Computed values

[r2SCAN+rVV10] In4S6Se2Sn [No. 8]: shear modulus = 22 GPa, Young's modulus = 58 GPa